| compound | symmetry | system | theory | remark | result |
|---|---|---|---|---|---|
| Mg2CdZnTe4 | R3m | (11-20) surface, 6.7 Å film | GGA-PBEsol | - | valence band maximum below the vacuum level 5.46 eV |
| tetragonal Zr$_5$TiZn$_4$ | P4/mmm, tetragonal | - | PET-OMAD-S (machine-learned potential) | doubtful: it relaxed to a cell whose proportions differ from the given one's by over 8% | formation energy -0.22 eV per atom |
| Li4Si2TeSe4S | Cm | - | WC | - | directionally averaged hole effective mass (harmonic mean) 1.222 m_0 |
| BiSF | - | O atom occupying a S lattice site (OS) in a sheet, with 25% oxygen | HSEsol | doubtful | electron affinity 5.10 eV |